orthorhombic In2AlAs2Sb (Imm2, No. 44), -2.4% biaxial strain in the (010) plane by DFT (PBE) → E_strained − E_unstrained 10.86 meV/atom, half-trace of the in-plane stress tensor (compression negative) -2.461 GPa
LaCeBr6 (P-6), +3% uniaxial strain along [0001], other dimensions held by MACE-MPA-0 (machine-learned potential) → E_strained − E_unstrained 4.463 meV/atom, axial stress under uniaxial loading (tensile positive) 1.458 GPa